Calculated properties

With HSE06 on r2SCAN geometries, we obtain for an O atom (bonded to 3 In and 1 Zn at 2.11 to 2.19 Å) in In-Ga-Zn oxide (amorphous, 4:1:1 metal atomic ratio) (no defects, quench #1) (remark: such values missed their lab check; a learned potential made the glass; the sign means little, as η is near 1) a quadrupole coupling C_Q of ¹⁷O of -1.92 MHz.

With transition-state theory on optB88-vdW//r2SCAN+rVV10, we obtain for tricarbonyl(trimethylenemethane)ruthenium adsorbed on a full inhibitor layer of trimethoxy(phenyl)silane (bound by SiPh(OMe)3 + H* → SiC8H11O2* + CH4O; 2.1 per nm²), less one molecule per cell, on amorphous SiO2 film surface with an areal OH density of 4.1/nm² (1.45 nm² supercell, gas pressure 10 Pa) (remark: not checked against measurements; one patch of a glass that a learned potential made; the reference layer relaxed to a lower form; the slab has a lower form; with estimated vibrations) a log10 of the equilibrium fractional coverage by the intact molecule, ignoring reactions (250 °C) of -4.9.

With r2SCAN on r2SCAN+rVV10 geometries, we obtain for an F atom (in CF; bonded to C) of reacted CF2 (split into CF (on Al) and F (on Al)) on clean Al(111) (coverage 0.91 × 10¹⁴ cm⁻²) (remark: other products may be lower) a Bader charge of F (ground state) of -0.65 e, a Bader charge of F (with the core hole, counting its charge) of 0.01 e and an adsorbate's gain of Bader electrons with the core hole (which overstates the charge transfer) of 0.74.

Calculations on CHCHCHC* → CHCHC* + CH* on Ru(0001) with harmonic transition-state theory on r2SCAN+rVV10//rev-vdW-DF2 (remark: the same calculation in rev-vdW-DF2 missed its lab check on barriers) yield a log10 of the forward rate constant in s⁻¹ (200 °C) of 4.0, a log10 of the forward rate constant in s⁻¹ (300 °C) of 5.6, a log10 of the forward rate constant in s⁻¹ (400 °C) of 6.7 and a log10 of the backward rate constant in s⁻¹ (300 °C, per site at unit coverages) of 4.1.